First-principles data

* zinc cadmium tungsten nitride (ZnCd₂WN₄) (Pc), +0.75% biaxial strain in the (001) plane: DFT (r2SCAN) m_e* 0.75 m_e
* barium strontium titanium oxide (BaSr₂Ti₃O₉) (P3̄m1): AM05 m_e* 0.54 m_e
* SiO2 (I4/mmm): DFT-PBEsol m_e* 0.60 m_e [experiment: SiO2 (amorphous): electron mass = 0.5 m_e (film, tunnelling effective mass, thermally grown thin oxide, Fowler-Nordheim tunnelling)]
* bismuth scandium aluminum oxide (Bi₂ScAlO₆) (C2/m): SCAN m_e* 0.23 m_e
* MgZn7O8 (R3m), -1.5% biaxial strain in the (10-10) plane: DFT (LDA) m_e* 0.14 m_e
* ScAl₂BN₄ (Amm2): PBE+D3(BJ) (remark: doubtful: the gap is so narrow that the bands may be inverted) m_e* 0.29 m_e
* ordered Ga₀.₅Al₀.₅P (Pmc2₁): PBE+D3(BJ) m_e* 0.31 m_e
* ordered Hf₀.₂₅Ti₀.₇₅O₂ (Pmmm): vdW-DF-C09 (remark: doubtful) m_e* 0.90 m_e
* scandium gallium oxide (ScGaO₃) (R32): DFT (r2SCAN) m_e* 0.48 m_e
* YNbO4 (P-4m2): DFT-PBEsol (remark: doubtful) m_e* 0.60 m_e
* Cs2Pb2Cl3Br3 (Cm), +1.6% biaxial strain in the (100) plane, other dimensions held: DFT (LDA) m_e* 0.26 m_e
* CsBa₂PCl₂ (P6̄m2): PBEsol+D3(BJ) m_e* 0.49 m_e
* strontium titanium tin oxide (Sr₂TiSnO₆) (I4/m), +1.5% uniaxial strain along [001]: DFT (LDA) m_e* 0.57 m_e
* SnGeBi₄S₈ (C2/m): vdW-DF-C09 m_e* 0.18 m_e
* Zr₃Si₅C₈ (P4̄): DFT (LDA) (remark: doubtful: the gap is so narrow that the bands may be inverted) m_e* 0.43 m_e
* silver copper oxide (Ag₃Cu₅O₄) (Cm): DFT-PBEsol (remark: doubtful: the k-points may have missed a band edge, or a crossing of bands) m_e* 1.01 m_e
* magnesium zinc gallium oxide (MgZnGa₄O₈) (F4̄3m), +1.2% biaxial strain in the (110) plane: DFT-PBE m_e* 0.24 m_e
* CaCdPF (P4/nmm): revPBE+SOC m_e* 0.23 m_e
* lanthanum lutetium aluminum oxide (LaLuAl₂O₆) (I4̄2m), +1.2% biaxial strain in the (100) plane: DFT-PBEsol m_e* 0.72 m_e
* cubic KGeI₃: DFT (r2SCAN) m_e* 0.08 m_e
* ScCu3Ga2O6 (C2/m): DFT-PBEsol m_e* 0.58 m_e
* ordered Hf₀.₇₅Zr₀.₂₅O₂ (Amm2), on the lattice of Hf3TiO8: DFT (r2SCAN) m_e* 1.10 m_e
* alpha-PbO (P4/nmm), +2.25% biaxial strain in the (001) plane, other dimensions held: DFT (LDA) m_e* 0.30 m_e
* Zn₃Se₂Te (P6₃mc): DFT-PBE m_e* 0.09 m_e